First-principles data

ordered Hg0.5Cd0.5S [P3m1]
functional: PET-MAD-S 1.6 (machine-learned potential)
mean phonon thermal conductivity κ_ph at a temperature of 300 K: 1.543 W/m·K
lattice thermal conductivity perpendicular to the c axis at 300 K: 1.721 W/m·K
lattice thermal conductivity κ_L along c at 300 K: 1.188 W/m·K
isotopically pure lattice thermal conductivity κ_pure at 300 K, averaged over x, y and z: 1.560 W/m·K

GaB3As4 [P-43m]
functional: DFT-PBEsol
enthalpy of formation: 0.07 eV/atom

rhombohedral Al4C3 [R-3m]
functional: PET-OMAD-S (machine-learned potential)
enthalpy of formation: -0.10 eV/atom
lab value: formation enthalpy -209.2 kJ/mol (hexagonal, 298 K)

AuCd-type MoPt, +2.25% biaxial strain in (010), no Poisson relaxation
functional: MACE-MPA-0 (machine-learned potential)
strain energy: 29.64 meV atom⁻¹
mean in-plane normal stress in the tension-positive convention: 12.79 GPa